Crystal & Case & Theory & Remark & Highest occupied level of the slab's upper half (relative to vacuum) [eV] & Lowest unoccupied level of the slab's upper half (relative to vacuum) [eV] \\
\hline
Si0.5Ge0.5(100)-(2×1) precovered with 1 ML Cl (one per dimer atom), after adsorptive uptake of 0.8 O/nm² & 1.23 nm² supercell & HSE06//r2SCAN+rVV10 & a rebuilt layer, which a real surface needn't reach; one random arrangement of the alloy; r2SCAN+rVV10 missed its lab check on level shifts & -6.63 & -4.77 \\
rearranged fluorinated m-ZrO2(-111) with surface F, after HF adsorption to a coverage of 1.5 nm⁻² & 1.33 nm² supercell & r2SCAN+rVV10 & - & -9.45 & -4.39 \\
initially bare rutile TiO2(110), after replacing 5.2 O per nm² by 2 Br each & 1.15 nm² cell & HSE06//r2SCAN+rVV10 & a rebuilt layer, which a real surface needn't reach; sensitive to the slab's thickness & -7.88 & -5.45 \\
4H-SiC(0001), with one H on each top Si atom, after adsorbing 1.0 HCl per nm² & 0.98 nm² supercell & r2SCAN+rVV10 & a rebuilt layer, which a real surface needn't reach; on the hexagonally stacked one of this polytype's two terraces; this method missed its lab check on level shifts & -6.50 & -3.45 \\